Crystal & Space group & Theory & S-site bond length averaged over the 4 nearest neighbours [Å] \\
\hline
Zn3MgS4 & Cm, monoclinic & DFT-PBE & 2.387 \\
Zn3CdS4 & Pm, monoclinic & DFT-PBEsol & 2.372 \\